Calculations on Mg3NiO4 (Pm-3m) with r2SCAN+U yield a compression modulus of 175 GPa.
Calculations on Ga2O3 (Immm) with DFT-r2SCAN yield a compression modulus of 182 GPa. As measured, Ga2O3 (β, C2/m) has a bulk modulus of 202 GPa.
Calculations on Fe2O3 (Cmc21) with r2SCAN+U yield a compression modulus of 58 GPa. In the lab, Fe2O3 (hematite, R-3c) shows a bulk modulus of 199 GPa (diamond-anvil powder XRD).
Calculations on Mn3CoPd2 (P4/mmm) with DFT-r2SCAN yield a compression modulus of 151 GPa.
With r2SCAN+rVV10, we obtain for PdPS (Pbcn) a compression modulus of 71 GPa.
Calculations on Ti2CrN4 (Fd-3m) with DFT-r2SCAN yield a compression modulus of 246 GPa.
Calculations on MnSr2O3 (Pca2_1) with DFT-r2SCAN yield a compression modulus of 88 GPa.
With r2SCAN+U, we obtain for Ni3Cd4Mg14O21 (C2/m) a compression modulus of 167 GPa.
With DFT-r2SCAN, we obtain for MnTi6As (Pm-3) a compression modulus of 106 GPa.
With DFT-r2SCAN, we obtain for NiBe3O (P-4m2) a compression modulus of 167 GPa.
With DFT-r2SCAN, we obtain for E-phase NiTiSi a compression modulus of 187 GPa.
With DFT-r2SCAN, we obtain for ScNiO2 (C2/m) a compression modulus of 153 GPa.
Calculations on Gd2Si2O7 (P2_1/c) with DFT-r2SCAN yield a compression modulus of 113 GPa.
With DFT-r2SCAN, we obtain for BePN2 (Aea2) a compression modulus of 182 GPa.
With DFT-PBEsol, we obtain for Co2Ni2LaCa3N4 (Cmm2) a compression modulus of 123 GPa.
With DFT-r2SCAN, we obtain for AlMn3YGe (P-6m2) a compression modulus of 77 GPa.
Calculations on CuPd2Ti (P4/mmm) with DFT (LDA) yield a compression modulus of 206 GPa.
With DFT-r2SCAN, we obtain for CrNb2N3 (P-62m) a compression modulus of 283 GPa.
Calculations on Mn2WTi (Fm-3m) with DFT-r2SCAN yield a compression modulus of 259 GPa.
Calculations on MnTa2Ti (F-43m) with DFT-r2SCAN yield a compression modulus of 135 GPa.
Calculations on Ti9N (R-3m) with DFT-r2SCAN yield a compression modulus of 130 GPa.
Calculations on BiRuO4 (C2) with r2SCAN+rVV10 yield a compression modulus of 89 GPa.
Calculations on double perovskite OsCrCa2O6 with r2SCAN+U yield a compression modulus of 188 GPa.
Calculations on AlCu9Li4As2Cl2 (P4mm) with DFT-r2SCAN yield a compression modulus of 65 GPa.